DFT results

Calculations on Ge4 Hf1 Ti2 Zr1 [No. 25] (2 + 2 superlattice) with rev-vdW-DF2 yield an E_f of -0.49 eV per atom.
Calculations on Au1 Cu2 Pd1 Sn4 [No. 10] (1 + 1 superlattice) with r2SCAN (remark: doubtful: it includes the strain energy of another functional's geometry) yield an E_f of -0.14 eV per atom.
With PBE, we obtain for Al2 As2 Sc2 Ta1 V1 [No. 6] (1 + 1 superlattice) an E_f of -0.43 eV per atom.
Calculations on C2 N2 Nb1 Ta1 Zr2 [No. 6] (1 + 1 superlattice) with PBE (remark: doubtful: it includes the strain energy of another functional's geometry) yield an E_f of -1.12 eV per atom.
With LDA, we obtain for a sheet of MoSeTe an E_f of -0.41 eV per atom.
With MACE-MPA-0 (machine-learned potential), we obtain for Bi1 Li2 S4 Sb1 [No. 51] (2 + 2 superlattice) an E_f of -0.65 eV per atom.
With PET-OMat-S (machine-learned potential), we obtain for Cd2 Hg2 S3 Se1 [No. 25] (2 + 2 superlattice) an E_f of -0.38 eV per atom.
With PBEsol, we obtain for Ni2Pd2SiGe3 [Pm] (2 + 2 superlattice) an E_f of -0.46 eV per atom.
Calculations on Pd1 Pt1 Se2 Te2 [No. 156] (2 + 2 superlattice) with SevenNet-l3i5 (machine-learned potential) (remark: doubtful: it relaxed to a cell whose proportions differ from the given one's by over 8%) yield an E_f of -0.35 eV per atom.
With r2SCAN, we obtain for CuPt-ordered In2AsSb [No. 160] an E_f of -0.29 eV per atom.
With SevenNet-0 (machine-learned potential), we obtain for B2 LiMg [Pm-3m] an E_f of -0.05 eV per atom.
With PBE+D3(BJ)-ATM, we obtain for O4 Ti1 W1 [No. 65] (1 + 1 superlattice) an E_f of -2.43 eV per atom.
With r2SCAN+D3(BJ)-ATM, we obtain for Se1 Te1 Zr1 [No. 12] (remark: doubtful: it includes the strain energy of another functional's geometry) an E_f of -1.30 eV per atom.
With PBE, we obtain for In2GaAs2Sb [P3m1] (remark: doubtful: it includes the strain energy of another functional's geometry) an E_f of -0.20 eV per atom.
Calculations on Sc4AlGaN6 [P4/mmm] (1 + 1 superlattice) with SevenNet-0 (machine-learned potential) yield an E_f of -1.48 eV per atom.
Calculations on Ni1 V2 [No. 225] with PBEsol yield an E_f of 0.50 eV per atom.
Calculations on a sheet of MnBi2Te4 with PET-OMat-S+D3(BJ) (machine-learned potential) yield an E_f of -0.15 eV per atom.
With SevenNet-0 (machine-learned potential), we obtain for Al1 Ga1 N4 Sc2 [No. 123] (1 + 1 superlattice) an E_f of -1.24 eV per atom.
Calculations on Cr1 Hf2 N4 Ti1 [No. 164] (1 + 1 superlattice) with LDA (remark: doubtful: it includes the strain energy of another functional's geometry) yield an E_f of -1.44 eV per atom.
Calculations on ScNbO4 (scandium niobate) [No. 65] with PBE yield an E_f of -3.06 eV per atom.
With PET-OMAD-S (machine-learned potential), we obtain for Pb2Cd2Se2TeS [Pc] (2 + 2 superlattice) an E_f of -0.45 eV per atom.
Calculations on a sheet of NbS2 with PET-OMAD-S (machine-learned potential) (remark: doubtful: it includes the strain energy of another functional's geometry) yield an E_f of -1.10 eV per atom.
Calculations on a 2D sheet of Bi1 S3 Sb1 with PBE+D3(BJ) yield an E_f of -0.34 eV per atom.
With PBEsol, we obtain for Fe1 Mn1 Ni2 [No. 187] (1 + 1 superlattice) an E_f of 0.04 eV per atom.